First-principles data

When Ta3HfC2 (P6_3/mmc) (lattice parameters set to Ta3AlC2 values) is calculated with revTPSS, the density of states within about 0.4 eV of the Fermi energy is 0.546 states/eV per atom.
We ran r²SCAN on ordered Hf0.5Ti0.5GeO4 (Immm) and found that its min. optical phonon freq. at Γ (imag. as negative) is 79.98 cm^-1.